Calculated properties

L12 scandium trialuminide, (110) biaxial strain, ε_∥ = -4.5%, ε_⊥ = 0 by PET-OMAD-S (machine-learned potential) -> energy relative to the unstrained cell 50.66 meV/atom, mean in-plane stress, positive in tension -11.95 GPa
2H-carborundum in P6_3mc, (10-10)-plane biaxial strain: -1% by r²SCAN+rVV10 -> energy relative to the unstrained cell 3.993 meV/atom, mean in-plane stress, positive in tension -6.054 GPa
zinc-blende boron monophosphide in F-43m, (111)-plane biaxial strain: -3% by PET-MAD-S 1.6 (machine-learned potential) -> energy relative to the unstrained cell 31.64 meV/atom, mean in-plane stress, positive in tension -15.33 GPa
B11 TiAg, (001)-plane biaxial strain: +1.5% by MACE-MPA-0 (machine-learned potential) -> energy relative to the unstrained cell 2.126 meV/atom, mean in-plane stress, positive in tension 1.239 GPa
rutile GeO2 in P42/mnm, +3% biaxial strain in the (001) plane by PBE -> energy relative to the unstrained cell 13.89 meV/atom, mean in-plane stress, positive in tension 7.472 GPa
SrGaSnH in P3m1, (0001) biaxial strain, ε_∥ = +1.6%, ε_⊥ = 0 by PBE+D3(BJ) -> energy relative to the unstrained cell 4.664 meV/atom, mean in-plane stress, positive in tension 2.034 GPa
zinc telluride in F-43m, (110)-plane biaxial strain: -0.5% by MACE-MPA-0 (machine-learned potential) -> energy relative to the unstrained cell 0.401 meV/atom, mean in-plane stress, positive in tension -0.433 GPa
YScAlN3 in P3m1, (0001)-plane biaxial strain: -1% by r2SCAN -> energy relative to the unstrained cell 3.717 meV/atom, mean in-plane stress, positive in tension -4.911 GPa